RPA@PBEsol//r2SCAN+rVV10 gives TiCl4 adsorbed on Mo(110), with half a layer of O in threefold hollows (2×1) (coverage 0.89 per nm², intact) (remark: not checked against measurements; partly dissociated, with a bond stretched by over 18%; at best metastable, as a reacted form is lower in r2SCAN+rVV10) an electronic adsorption energy ΔE_ads, exothermic negative of -1.95 eV.

r2SCAN+rVV10 predicts that dicobalt hexacarbonyl tert-butylacetylene adsorbed on bare Ru(0001) (coverage 0.63 per nm², intact) (remark: this method missed its lab check; partly dissociated, with a bond stretched by over 18%) has an electronic adsorption energy ΔE_ads, exothermic negative of -7.29 eV.

optB88-vdW//rev-vdW-DF2 gives HBr adsorbed on the Al/Sc termination of Al3Sc(111) (remark: the same calculation in rev-vdW-DF2 missed its lab check; some starts fell apart, so it may be short-lived) an adsorbate binding energy (negative = attractive) of -0.43 eV.

rev-vdW-DF2//r2SCAN+rVV10 gives atomic Cl adsorbed on GaN(0001), with H on three in four of the top Ga atoms (coverage of 0.95 × 10¹⁴ cm⁻²) (remark: not checked against measurements; a self-trapped state could be lower; the gap nearly closes, so it's sensitive to the cell and method; the slab has an unscreened polarization field; at best metastable, as a reacted form is lower in r2SCAN+rVV10) an electronic adsorption energy ΔE_ads, exothermic negative of -2.05 eV and an E_ad referenced to 0.5 Cl2 of -0.64 eV.

RPBE-D3//r2SCAN+rVV10 gives Ti(OMe)4 adsorbed on bare anatase TiO2(101) (not dissociated, surface concentration 0.86E14 cm-2) (remark: not checked against measurements; counts from the monomer, though the vapour can be largely dimers) an electronic adsorption energy ΔE_ads, exothermic negative of -2.00 eV.

RPBE-D3//r2SCAN+rVV10 gives acetylacetone (enol) adsorbed on bare Si0.5Ge0.5(100), with buckled dimers (p(2×2)) (coverage 0.82 per nm², intact) (remark: the same calculation in r2SCAN+rVV10 missed its lab check; one random arrangement of the alloy) an electronic adsorption energy ΔE_ads, exothermic negative of -1.32 eV.

optB88-vdW//rev-vdW-DF2 gives the RuF4 adsorbate on the Al termination of RuAl(100) with an existing CH3 adlayer (5.6 CH3 nm⁻²) (slab area 1.07 × 10⁻¹⁴ cm² per cell) (remark: the same calculation in rev-vdW-DF2 missed its lab check on clean surfaces; the layer rearranges into a higher form than its reference, and a lower one may exist) an adsorbate binding energy (negative = attractive) of -7.22 eV and a coverage-induced change in adsorption energy from the clean surface (positive if weaker) of 1.40 eV.

CCSD(T)-corrected RPA+rSE//r2SCAN+rVV10 predicts that acetic acid adsorbed on dried amorphous SiO2, with strained, exposed Si and 1.4 free OH per nm² (not dissociated, surface concentration 0.69E14 cm-2) (remark: this method missed its lab check; one small patch, and a learned potential made the glass; the surface is metastable, as it has a lower form; at best metastable, as a reacted form is lower in r2SCAN+rVV10) has an electronic adsorption energy ΔE_ads, exothermic negative of -1.39 eV.

RPBE-D3//r2SCAN+rVV10 predicts that Hf(NEtMe)4 adsorbed on Si(100)-(2×1), with one H on each dimer atom (coverage 0.42 per nm², intact) (remark: not checked against measurements) has an electronic adsorption energy ΔE_ads, exothermic negative of -0.64 eV.

RPBE gives BH3 adsorbed on a bare TiSi2 (C54) (001) slab (not dissociated, surface concentration 0.64E14 cm-2) (remark: not checked against measurements; the thin slab distorts; counts from the monomer, though the vapour can be largely dimers; the surface is metastable, as it has a lower form; a bond of the surface opens) an electronic adsorption energy ΔE_ads, exothermic negative of -1.70 eV.

rev-vdW-DF2//r2SCAN+rVV10 predicts that adsorbed N2 on a hydroxylated wurtzite ZnO(10-10) slab with 3.0 terminal OH, 3.0 bridging OH and 3.0 H2O per square nanometre (not dissociated, surface concentration 0.75E14 cm-2) (remark: not checked against measurements) has an electronic adsorption energy ΔE_ads, exothermic negative of -0.13 eV.

rev-vdW-DF2 gives Ti(OMe)4 adsorbed on bare CoSi2(111), ending in a Si-Co-Si trilayer (coverage 0.91 per nm², intact) (remark: not checked against measurements; counts from the monomer, though the vapour can be largely dimers) an electronic adsorption energy ΔE_ads, exothermic negative of -2.31 eV.

r2SCAN+rVV10//rev-vdW-DF2 predicts that SiBr3I adspecies on the Si termination of Mo3Si(110) (remark: the same calculation in rev-vdW-DF2 missed its lab check) has an adsorbate binding energy (negative = attractive) of -0.87 eV and an energy of formation from HBr(g), SiH4(g), HI(g) and H2(g) of -3.90 eV.

rev-vdW-DF2//r2SCAN+rVV10 gives MoCl5 on fluorinated alpha-Al2O3(0001) with 15.3 bridge-bonded F per nm² (not dissociated, surface concentration 0.73E14 cm-2) (remark: not checked against measurements) an electronic adsorption energy ΔE_ads, exothermic negative of -0.34 eV.

RPBE//rev-vdW-DF2 gives HF adsorbed on Al/Rh-terminated RhAl(110) (remark: the same calculation in rev-vdW-DF2 missed its lab check) an adsorbate binding energy (negative = attractive) of -0.10 eV.

r2SCAN+rVV10 predicts that GaEt3 adsorbed on bare monoclinic HfO2(-111) (coverage 0.76 per nm², intact) (remark: not checked against measurements) has an electronic adsorption energy ΔE_ads, exothermic negative of -1.91 eV.

rev-vdW-DF2//r2SCAN+rVV10 gives GaMe3 adsorbed on bare amorphous InGaZnO4 (not dissociated, surface concentration 0.86E14 cm-2) (remark: not checked against measurements; one small patch, and a learned potential made the glass; at best metastable, as a reacted form is lower in r2SCAN+rVV10) an electronic adsorption energy ΔE_ads, exothermic negative of -1.31 eV.

RPBE//rev-vdW-DF2 gives AlH(CH3)Br adsorbed on the Al-terminated (110) surface of γ-TiAl (remark: the same calculation in rev-vdW-DF2 missed its lab check; some starts fell apart, so it may be short-lived) an adsorbate binding energy (negative = attractive) of -1.21 eV and a formation energy relative to Al(s), HBr(g), CH4(g) and H2(g) of -1.21 eV.

RPBE-D3//r2SCAN+rVV10 gives the Ge(100)-(2×1) surface bearing one OH and one H per Ge–Ge dimer (all OH on the same side of the row) plus adsorbed atomic chlorine (coverage of 0.78 × 10¹⁴ cm⁻²) (remark: not checked against measurements; a self-trapped state could be lower; the gap nearly closes, so it's sensitive to the cell and method) an electronic adsorption energy ΔE_ads, exothermic negative of -2.11 eV and an E_ad referenced to 0.5 Cl2 of -0.82 eV.

ωB97M-V//r2SCAN+rVV10 predicts that a freestanding WSe2 monolayer with adsorbed O2 (not dissociated, surface concentration 0.66E14 cm-2) (remark: not checked against measurements) has an electronic adsorption energy ΔE_ads, exothermic negative of -0.11 eV.

RPBE-D3//r2SCAN+rVV10 gives adsorbed Cl atom on amorphous Ta2O5 (4.7 OH/nm²) (coverage of 0.79 × 10¹⁴ cm⁻²) (remark: not checked against measurements; one small patch, and a learned potential made the glass; the surface is metastable, as it has a lower form) an electronic adsorption energy ΔE_ads, exothermic negative of -0.97 eV and an E_ad referenced to 0.5 Cl2 of 0.33 eV.

r2SCAN+rVV10 predicts that WOCl4 adsorbed on bare Cu(111) (coverage 1.14 per nm², intact) (remark: this method missed its lab check; partly dissociated, with a bond stretched by over 18%) has an electronic adsorption energy ΔE_ads, exothermic negative of -2.31 eV.

rev-vdW-DF2 predicts that cyclo[C(CH3)(SiH3)CHCHCHCH] adsorbed on Sc/Si-terminated ScSi(010) (axes c < a < b) (remark: this method missed its lab check; the program warned about an electronic state) has an adsorbate binding energy (negative = attractive) of -2.10 eV and a formation energy relative to CH4(g), SiH4(g) and H2(g) of 4.50 eV.

r2SCAN+rVV10//rev-vdW-DF2 gives AlH2(CH2CHCH2) adsorbed on the Al/Ir termination of IrAl(110) (remark: the same calculation in rev-vdW-DF2 missed its lab check; a bond is so stretched that an adsorbate may be little more than its pieces) an adsorbate binding energy (negative = attractive) of -4.26 eV and an E_f [reference phases: Al(s), CH4(g), H2(g)] of 0.25 eV.